Calculated properties

monoclinic ZrO2 [P21/c], Ca on Zr's site next to Cl on O's site, charge 0, spin 1/2, on the O site with 3 Zr at a mean 2.09 Å, about C1 symmetry, nucleus: Zr with 7 O at 2.06 to 2.24 Å, 2.22 Å from the atom with the most spin | PBEsol on HSE06 geometries (remark: this charge is never the stable one; the isotropic part lacks core polarization) | b(⁹¹Zr) (axial hf coupling, A∥ = a + 2b) -0.98 MHz